Computed values

KRhF6 in R-3, -2% biaxial strain in the (10-10) plane by DFT (PBEsol) -> density of states within about 0.2 eV of the Fermi energy 0.819 states/eV per atom, spin polarisation in the vicinity of the Fermi level -99.97 %, highest spin moment of any atom 1.159 μB, strain energy Es 2.166 meV/atom, mean in-plane normal stress in the tension-positive convention -0.771 GPa
Fe3Ni in P2/m by rev-vdW-DF2 -> density of states within about 0.2 eV of the Fermi energy 1.028 states/eV per atom, average Fermi velocity 2.677 10⁵ m/s, spin polarisation in the vicinity of the Fermi level -39.85 %, highest spin moment of any atom 2.474 μB
Pt3ReSc2Si4 in P-4m2, tetragonal by DFT-LDA -> density of states within about 0.2 eV of the Fermi energy 0.437 states/eV per atom
ZrAl3-type MnPd3 by HSE06 hybrid DFT (remark: not the ground state) -> density of states within about 0.2 eV of the Fermi energy 0.435 states/eV per atom, spin polarisation in the vicinity of the Fermi level -53.08 %, highest spin moment of any atom 4.429 μB; vs expt.: ordered moment = 4.1 μB (long-period Cu3Au-type superlattice, powder, for Mn, neutron diffraction)
AuCu3Sn4 in C2/m, -2.4% biaxial strain in the (100) plane, other dimensions held by DFT (PBEsol) -> density of states within about 0.2 eV of the Fermi energy 0.305 states/eV per atom, strain energy Es 16.47 meV/atom, mean in-plane normal stress in the tension-positive convention -5.839 GPa
Al2CoCuMo2Pt2 in P-4m2, tetragonal by N12 -> density of states within about 0.2 eV of the Fermi energy 1.096 states/eV per atom
SiTa2 in I4/mcm, tetragonal, +1.6% [100] uniaxial strain, lateral dimensions fixed by DFT (PBEsol) -> density of states within about 0.2 eV of the Fermi energy 0.562 states/eV per atom, strain energy Es 4.202 meV/atom, uniaxial stress (tension positive) 5.365 GPa
AlCo4Ga3 in R-3m, rhombohedral by HSE06 hybrid DFT -> density of states within about 0.2 eV of the Fermi energy 0.252 states/eV per atom
Ag2InSbSe4 in I-4m2, tetragonal by r2SCAN meta-GGA -> density of states within about 0.2 eV of the Fermi energy 0.233 states/eV per atom
Sn4CSi3 in Amm2 by DFT-LDA -> density of states within about 0.2 eV of the Fermi energy 0.102 states/eV per atom
S2Se4TiW2 in P3m1, trigonal, -3.6% [11-20] uniaxial strain, lateral dimensions fixed by mTASK -> density of states within about 0.2 eV of the Fermi energy 0.159 states/eV per atom
MoSe4Zr in Cm, monoclinic, constrained to the TiMoSe4 lattice by rVV10 -> density of states within about 0.2 eV of the Fermi energy 0.541 states/eV per atom
GeInTi2 in P4/mmm, tetragonal by PBEsol+SOC -> density of states within about 0.2 eV of the Fermi energy 0.520 states/eV per atom
Ba2In7Sn in P-4m2, tetragonal, pressurized to 2 GPa by DFT-LDA (remark: doubtful) -> density of states within about 0.2 eV of the Fermi energy 0.277 states/eV per atom
Ti3Ni3Si2Ge in P-6, on the lattice of Ti3Pd3Si2Ge by HSE06 hybrid DFT -> density of states within about 0.2 eV of the Fermi energy 0.295 states/eV per atom
CoMnSb2Ti2 in R3m, rhombohedral by DFT-LDA -> density of states within about 0.2 eV of the Fermi energy 0.932 states/eV per atom, spin polarisation in the vicinity of the Fermi level -71.11 %, highest spin moment of any atom 1.708 μB
Se2SnTa in P63/mmc, hexagonal by DFT (PBEsol) -> density of states within about 0.2 eV of the Fermi energy 0.358 states/eV per atom, Voigt–Reuss–Hill shear modulus 26.52 GPa, Hill-averaged Young's modulus 70.63 GPa, elastic constant C11 139.7 GPa, elastic constant C12 37.60 GPa, elastic constant C13 24.97 GPa
Ru3V in I4/mmm, tetragonal by WC -> density of states within about 0.2 eV of the Fermi energy 1.120 states/eV per atom, average Fermi velocity 4.222 10⁵ m/s
CoNiPd2 in P-6m2 by r²SCAN+rVV10 -> density of states within about 0.2 eV of the Fermi energy 0.974 states/eV per atom, spin polarisation in the vicinity of the Fermi level -72.49 %, highest spin moment of any atom 2.129 μB
FeHf2Sn2Zr4 in Amm2, orthorhombic by HSE06 hybrid DFT -> density of states within about 0.2 eV of the Fermi energy 0.663 states/eV per atom
Fe2Co2Si in R-3m, on the lattice of Fe2Co2Al by DFT (PBEsol) -> density of states within about 0.2 eV of the Fermi energy 0.692 states/eV per atom, spin polarisation in the vicinity of the Fermi level -32.64 %, highest spin moment of any atom 2.387 μB, magnetocrystalline anisotropy energy (MAE, easy axis positive) 0.046 meV/atom, Ku 0.664 MJ/m³, element-resolved orbital moment for the most magnetic element 0.051 μB
Sr4SiGe3 in Cm by r2SCAN meta-GGA -> density of states within about 0.2 eV of the Fermi energy 0.305 states/eV per atom, Voigt–Reuss–Hill shear modulus 31.62 GPa, Hill-averaged Young's modulus 76.35 GPa, Poisson's ratio νH in the Hill approximation 0.207, longitudinal sound velocity vl (polycrystalline) 4.439 km/s, isotropic aggregate VS 2.698 km/s
Ce2CuRuSi2 in P-4m2, tetragonal, -1.5% equibiaxial strain in (001) by DFT (PBEsol) (remark: doubtful) -> density of states within about 0.2 eV of the Fermi energy 2.257 states/eV per atom
In5Sn2 in C2/m, +1.5% uniaxial strain along [100], other dimensions held by SG4 (remark: doubtful) -> density of states within about 0.2 eV of the Fermi energy 0.464 states/eV per atom
PtPdSi in Amm2, +1.5% uniaxial strain along [100] by TPSS -> density of states within about 0.2 eV of the Fermi energy 0.220 states/eV per atom
As2LiPdSr2 in P-6m2, hexagonal, uniaxial [010] strain of +1% by DFT-LDA -> density of states within about 0.2 eV of the Fermi energy 0.571 states/eV per atom
Co5Mo2Rh in Amm2, orthorhombic by rev-vdW-DF2 -> density of states within about 0.2 eV of the Fermi energy 0.800 states/eV per atom, spin polarisation in the vicinity of the Fermi level -2.29 %, highest spin moment of any atom 0.471 μB
HfZr7 in Immm, orthorhombic, +2.4% equibiaxial strain in (100) by r2SCAN meta-GGA -> density of states within about 0.2 eV of the Fermi energy 0.995 states/eV per atom, strain energy Es 17.10 meV/atom, mean in-plane normal stress in the tension-positive convention 4.873 GPa
GdTe2 in P4/nmm, +2% uniaxial strain along [001] by PBEsol+SOC (remark: doubtful) -> density of states within about 0.2 eV of the Fermi energy 0.942 states/eV per atom
IrY3Zn2 in P4/mmm, tetragonal by r2SCAN meta-GGA -> density of states within about 0.2 eV of the Fermi energy 0.619 states/eV per atom
Nb2SSeTe2 in P3m1 by rev-vdW-DF2 -> density of states within about 0.2 eV of the Fermi energy 1.173 states/eV per atom
Ge2RuTa5 in P-4m2, tetragonal by r2SCAN meta-GGA -> density of states within about 0.2 eV of the Fermi energy 0.404 states/eV per atom